Interstitial C next to interstitial C in 4H-SiC (space group P63mc) (4H polytype, charge +1, spin 1/2, about Cs symmetry, nucleus: C with 2 C at 1.32 to 1.43 Å and 2 Si at 1.81 to 2.06 Å, part of the defect, 1.32 Å from the atom with the most spin) was studied in PBEsol on HSE06 geometries, where its isotropic ¹³C hyperfine coupling a equals -11.3 MHz, its axial ¹³C hyperfine coupling b (A∥ = a + 2b) equals 15.5 MHz and its net spin on the atom (in its Voronoi cell) equals 0.115 electrons.